First-principles data

4H-SiC [P6_3mc, No. 186], C–Al defect pair (C(i)–Al(Si)), 4H polytype, charge -1, Cs symmetry, local vibrational mode: the 2nd highest of 2, in a phonon gap / DFT (r2SCAN) (remark: its lab check passed, but had no case like this) / harmonic vibrational wavenumber 661 1/cm / harmonic frequency with ¹³C substituted for ¹²C at the defect C atom 657 1/cm
(0001) face of beta-Si3N4 carrying 6.0 NH2 sites and 6.0 NH sites per nm², gain peak (mostly the symmetric N-H stretch of hydrogen-bonded NH2 bonded to two Si) in the infrared difference spectrum (after less before, reacting groups only, field normal to the surface, 20 cm-1 line width) of the step N-MoF5* + NH3 → N-MoF4(NH2)* + HF (earlier: MoF6 binds at N-H and loses F as HF; one surface proton had also moved), simulation cell of 1.5 nm² / r2SCAN+rVV10 (remark: such values missed their lab check in r2SCAN+rVV10; the product may have lower forms) / ω_harm 3126 1/cm
diamond-cubic Ge [Fd-3m, No. 227], O–O defect pair (O(i)–O(i)), at the measured lattice, charge 0, Cs symmetry, local vibrational mode: the 4th highest of 4, shared by the defect's O and O / DFT (r2SCAN) / harmonic vibrational wavenumber 493 1/cm / harmonic mode frequency ω (¹⁸O/¹⁸O defect instead of ¹⁶O/¹⁶O) 474 1/cm
m-HfO2, H–Sn defect pair (H(i)–Sn(Hf)), charge -1, C1 symmetry, local vibrational mode: the 3rd highest of 3 / HSE06 at r2SCAN's lattice / harmonic vibrational wavenumber 969 1/cm
HfSiO4 [I4_1/amd, No. 141], antisite Si on the Hf sublattice, charge 0, Cs symmetry, local vibrational mode: the highest of 4, mostly of atoms other than the defect's Si, in a phonon gap / DFT (r2SCAN) (remark: its lab check passed, but had no case like this; the structure may be metastable in r2SCAN) / harmonic vibrational wavenumber 845 1/cm
clean Si0.75Ge0.25(001)-2×1, band of the rock of SiH2 bonded to two Si (mixed with the wag of H bonded to two Si; motion of the slab's own bonds; the higher in wavenumber of 2 such; one mode per cell) at the reacting site after the step Si2H6(g) → Si2H5* + H* (at the two atoms of one dimer (bare Si and bare Si)), simulation cell of 2.4 nm² / DFT (PBEsol) (remark: the product may have lower forms) / ω_harm 462 1/cm
a-SiO2 (4.1 OH/nm²), band of the O-H stretch of hydrogen-bonded OH bonded to Si (the lower in wavenumber of 2 such; one mode per cell) at the reacting site after the step O-SiHCl2* + H2O → O-SiHCl(OH)* + HCl (earlier: SiHCl3 binds at O-H and loses Cl as HCl), simulation cell of 1.5 nm² / r2SCAN+rVV10 (remark: such values missed their lab check in r2SCAN+rVV10; one small patch, and a learned potential made the glass; the product may have lower forms) / ω_harm 3212 1/cm / harmonic vibrational frequency upon H-to-D isotopic substitution 2345 1/cm
bixbyite In2O3 [Ia-3, No. 206], Mo–C defect pair (Mo(In)–C(O)), charge +3, C1 symmetry, local vibrational mode: the 2nd highest of 2 / HSE06 at r2SCAN's lattice (remark: its lab check passed, but had no case like this) / harmonic vibrational wavenumber 721 1/cm
hydroxylated α-Al2O3(0001), with 15.3 bridging OH per nm², band of the antisymmetric C-H stretch of CH3 bonded to N (the lower in wavenumber of 2 such; 2 modes per cell) at the reacting site after the step O-H* + SiMe2(NMe2)2 → O-SiMe2(NMe2)* + HNMe2, 1.4 nm² cell / rev-vdW-DF2 (remark: such values missed their lab check in r2SCAN+rVV10; the product may have lower forms) / harmonic band position averaged over modes with intensities as weights 2906 1/cm
clean Mo(110) surface, band of the symmetric Mo-N stretch of NH2 bonded to two Mo (mixed with the skeletal bend at Mo bonded to 10 Mo and N; one mode per cell) at the reacting site after the step NH3 → NH2* + H* (NH3 dissociates at a bond to H), simulation cell of 1.1 nm² / rev-vdW-DF2 (remark: such values missed their lab check in r2SCAN+rVV10; the product may have lower forms) / ω_harm 508 1/cm
monoclinic ZrO2 [P21/c], N on O's site next to N on O's site, charge +3, at a 3-fold site of O, C1 symmetry, local vibrational mode: the only one, mainly a stretch of N-N / PBEsol at r2SCAN's lattice (remark: its lab check passed, but had no case like this) / harmonic vibrational wavenumber 1848 1/cm
diamond cubic Si, F–Ge defect pair (F(i)–Ge(Si)), charge +1, C1 but nearly Cs symmetry, local vibrational mode: the only one, an asymmetric Si-F-Si stretch / DFT (r2SCAN) / harmonic vibrational wavenumber 604 1/cm / harmonic frequency calculated in the 64-atom host supercell with one k-point 625 1/cm
gaseous MoCl2⁺, quartet, cation of: molybdenum dichloride / ωB97X-D3(BJ) / harmonic vibrational frequency of mode 1 of 3 (ascending order) 88 1/cm / harmonic vibrational frequency of mode 2 of 3 (ascending order) 467 1/cm / harmonic vibrational frequency of mode 3 of 3 (ascending order) 515 1/cm
gaseous H2CS⁻, doublet, anion of: thioformaldehyde / ωB97X-D3(BJ) / harmonic vibrational frequency of mode 1 of 6 (ascending order) 318 1/cm / harmonic vibrational frequency of mode 2 of 6 (ascending order) 898 1/cm / harmonic vibrational frequency of mode 3 of 6 (ascending order) 946 1/cm / harmonic vibrational frequency of mode 4 of 6 (ascending order) 1436 1/cm / harmonic vibrational frequency of mode 5 of 6 (ascending order) 3085 1/cm / harmonic vibrational frequency of mode 6 of 6 (ascending order) 3158 1/cm
gaseous CoO2⁺, triplet, rearranged, cation of: cobalt dioxide / ωB97X-D3(BJ) (remark: lacks the spin-orbit correction) / harmonic vibrational frequency of mode 1 of 3 (ascending order) 368 1/cm / harmonic vibrational frequency of mode 2 of 3 (ascending order) 428 1/cm / harmonic vibrational frequency of mode 3 of 3 (ascending order) 1322 1/cm
(111)-oriented diamond with hydrogen termination (one H per topmost C), gain peak (mostly the symmetric C-H stretch of CH3 bonded to Si) in the infrared difference spectrum (after less before, reacting groups only, field normal to the surface, 20 cm-1 line width) of the step C-H* + SiMe3(NMe2) → C-SiMe3* + HNMe2, simulation cell of 0.9 nm² / r2SCAN+rVV10 (remark: the product may have lower forms) / ω_harm 3004 1/cm
gaseous NFCl⁻, triplet, in loosely held pieces, anion of: chlorofluoronitrogen / ωB97X-D3(BJ) (remark: a ground state's spin is unsure) / harmonic vibrational frequency of mode 1 of 3 (ascending order) 75 1/cm / harmonic vibrational frequency of mode 2 of 3 (ascending order) 95 1/cm / harmonic vibrational frequency of mode 3 of 3 (ascending order) 1144 1/cm
NH2/H-terminated AlN(10-10) (one NH2 on each surface Al, one H on each surface N), band of the symmetric Si-C stretch of CH3 bonded to Si (mixed with the wag of NH2 bonded to Al; one mode per cell) at the reacting site after the step N-H* + SiMe3(NMe2) → N-SiMe3* + HNMe2, simulation cell of 0.9 nm² / rev-vdW-DF2 (remark: the product may have lower forms; less sure, as it couples to atoms that were held) / ω_harm 625 1/cm
gaseous BrF2⁺, singlet, cation of: bromine difluoride / ωB97X-D3(BJ) / harmonic vibrational frequency of mode 1 of 3 (ascending order) 290 1/cm / harmonic vibrational frequency of mode 2 of 3 (ascending order) 791 1/cm / harmonic vibrational frequency of mode 3 of 3 (ascending order) 801 1/cm
HfZrO4 [Pc, No. 7], H–Y defect pair (H(i)–Y(Zr)), polar orthorhombic phase, Hf and Zr in alternate (001) planes, charge -2, C1 symmetry, local vibrational mode: the 3rd highest of 3 / DFT (r2SCAN) / harmonic vibrational wavenumber 1111 1/cm / harmonic frequency calculated in the 96-atom host supercell with one k-point 1113 1/cm / ω_harm (defect H → D) 830 1/cm
InGaZnO4 [P2/m], interstitial H next to interstitial O, Ga and Zn ordered in rows, charge +1, C1 symmetry, local vibrational mode: the 2nd highest of 4, a bend or wag of H across its bond to O / PBEsol at r2SCAN's lattice / harmonic vibrational wavenumber 1046 1/cm
2H-WSe2 [P6_3/mmc, No. 194], Ta–N defect pair (Ta(W)–N(Se)), 2H polytype, at the measured lattice, charge -1, Cs symmetry, local vibrational mode: the highest of 4 / RPBE / harmonic vibrational wavenumber 582 1/cm
2H-WS2 [P63/mmc], C on S's site, 2H polytype, at the measured lattice, charge 0, C3v symmetry, local vibrational mode: the 2nd highest of 2 / DFT (PBEsol) / harmonic vibrational wavenumber 631 1/cm
gaseous HfF3⁺, singlet, cation of: hafnium trifluoride / ωB97X-D3(BJ) / harmonic vibrational frequency of mode 1 of 6 (ascending order) 121 1/cm / harmonic vibrational frequency of mode 2 of 6 (ascending order) 176 1/cm / harmonic vibrational frequency of mode 3 of 6 (ascending order) 182 1/cm / harmonic vibrational frequency of mode 4 of 6 (ascending order) 727 1/cm / harmonic vibrational frequency of mode 5 of 6 (ascending order) 728 1/cm / harmonic vibrational frequency of mode 6 of 6 (ascending order) 753 1/cm
zinc-blende SiGe [F-43m], interstitial B, an ordered alloy, charge +1, C3v symmetry, local vibrational mode: the highest of 3 found about its light atoms / DFT (r2SCAN) (remark: the structure may be metastable in r2SCAN; further local modes may be missing) / harmonic vibrational wavenumber 697 1/cm / harmonic frequency calculated in the 64-atom host supercell with one k-point 714 1/cm / ω_harm (defect B: ¹¹B → ¹⁰B) 726 1/cm / ω_harm (²⁸Si → ³⁰Si at one Si 2.02 Å from defect B) 694 1/cm
gaseous RhClBr⁻, triplet, anion of: bromochlororhodium / ωB97X-D3(BJ) / harmonic vibrational frequency of mode 1 of 4 (ascending order) 65 1/cm / harmonic vibrational frequency of mode 2 of 4 (ascending order) 66 1/cm / harmonic vibrational frequency of mode 3 of 4 (ascending order) 207 1/cm / harmonic vibrational frequency of mode 4 of 4 (ascending order) 317 1/cm